DFT results

With DFT-PBEsol, we obtain for AgIn in P-6m2 (-1% uniaxial strain along [11-20]) an average volume per atom of 20 A^3/atom.